Computed values

| Crystal | Space group | System | Method | Remark | Mean radial displacement of the defect's first coordination shell (positive outward) [angstrom] | Maximum atomic displacement in the host lattice [angstrom] |
|---|---|---|---|---|---|---|
| Hf2Pd9Bi | P4/mmm | neutral Pd vacancy (site 3 of 4), 24-atom cell | r²SCAN | - | -0.036 | 0.068 |
| Al3 As1 P1 Sb1 | No. 20 | neutral antimony antisite on the phosphorus site, 24-atom host supercell | r²SCAN | - | 0.195 | 0.215 |
| double perovskite Ba2LuIrO6 | - | neutral oxygen vacancy, 30-atom host supercell | r²SCAN | - | 0.029 | 0.134 |
| Mo1 N3 Ta2 | No. 187 | neutral molybdenum antisite on the tantalum site, 24-atom host supercell | r²SCAN | - | 0.001 | 0.059 |
| C2 Hf5 Ta1 | No. 156 | neutral carbon vacancy (next to 6 Hf), 32-atom host supercell | r²SCAN | - | 0.061 | 0.063 |
| Hg1 O2 Sr1 | No. 166 | neutral mercury vacancy, 28-atom host supercell | GGA-PBEsol | - | 0.150 | 0.150 |
| Au1 In6 Pd5 | No. 10 | neutral gold antisite on the palladium site (site 1 of 3), 24-atom host supercell | r²SCAN | - | 0.025 | 0.059 |
| Co7Ge | Pmm2 | neutral Ge vacancy, 32-atom cell | r²SCAN | - | -0.072 | 0.106 |
| In5Al2Sb7 | Imm2 | neutral Sb vacancy (site 1 of 4), 28-atom cell | r²SCAN | - | -0.330 | 1.122 |
| N4 Nb3 V1 | No. 156 | neutral nitrogen vacancy (site 3 of 4), 32-atom host supercell | r²SCAN | - | 0.174 | 0.622 |
| Hf2 Mn1 Pd9 | No. 123 | neutral palladium vacancy (site 3 of 4), 24-atom host supercell | r²SCAN | - | -0.034 | 0.059 |
| ordered Cd0.5Zn0.5S | No. 8 | neutral cadmium vacancy (site 1 of 2), 32-atom host supercell | r²SCAN | - | -0.096 | 0.202 |
| Mo1 Te2 | No. 187 | neutral molybdenum antisite on the tellurium site (site 2 of 4), 48-atom host supercell | r2SCAN+rVV10 | - | -0.178 | 0.182 |
| Hf1 Pt4 Se9 Te1 | No. 156 | neutral platinum vacancy (site 2 of 4), 45-atom host supercell | r2SCAN+D3(BJ) | - | 0.072 | 0.333 |
| In4 Pt3 | No. 166 | neutral indium antisite on the platinum site (next to 6 In and 2 Pt), 28-atom host supercell | r²SCAN | - | 0.119 | 0.187 |
| C2 Cr1 O6 Rb1 | No. 148 | neutral chromium vacancy, 40-atom host supercell | r²SCAN | - | 0.254 | 0.404 |
| Cl2 Cs1 | No. 2 | neutral chlorine vacancy (1-fold site), 30-atom host supercell | GGA-PBEsol | - | 0.323 | 0.324 |
| Ge5 Se2 Sn2 Te5 | No. 8 | neutral tellurium vacancy (site 1 of 5), 42-atom host supercell | r²SCAN | - | -0.201 | 0.998 |
| Zr3CuAl3Si2 | P31m | neutral Zr-on-Cu antisite, 54-atom cell | r²SCAN | - | 0.170 | 0.403 |
| IrCo3Ag3Cu | P-4m2 | neutral Cu-on-Ir antisite, 32-atom cell | GGA-PBEsol | - | -0.001 | 0.097 |
| Cr3 Ga1 Mg2 S8 | No. 166 | neutral magnesium vacancy, 28-atom host supercell | r²SCAN | not the ground state | 0.055 | 0.088 |
| Ta10Nb3 | P-1 | neutral Ta vacancy (next to 8 Ta), 26-atom cell | r²SCAN | - | -0.154 | 0.188 |
| CaCu2P2 | P4/nmm | neutral Ca-on-Cu antisite (5-fold site), 30-atom cell | r²SCAN | doubtful: the cell, or its vacuum, may be too small for this result | 0.345 | 0.453 |
| Co1 La1 Mn1 O7 Sr2 | No. 107 | neutral oxygen vacancy (next to 1 Co), 48-atom host supercell | GGA-PBEsol | - | 0.090 | 0.158 |